DFT results

We ran rev-vdW-DF2 on the reaction Ru(C6H6)(chd)* → Ru(chd)* + C6H6* on Ru(0001) precovered with 7.5 CO per nm² (1.59 nm² cell, chd: 1,3-cyclohexadiene) (remark: this method missed its lab check on clean surfaces' barriers; the path may rise further; only an estimate, as no saddle converged) and found that its E$_{a}$ from the adsorbed reactant is 0.92 eV.